With r2SCAN, we obtain for monoclinic (P21/c) ZrO2 with Sc on 6.25% of the cation sites and compensating vacancies on 1.56% of the O sites (clamped to the polar phase's (001) plane at -2% biaxial strain, in its own lowest orientation, one quasi-random Zr30Sc2O63 cell) (remark: not checked against measurements) a smallest pseudocubic lattice constant of 4.969 Å, a bpc (apc ≤ bpc ≤ cpc) of 5.171 Å and a longest pseudocubic axis of 5.399 Å.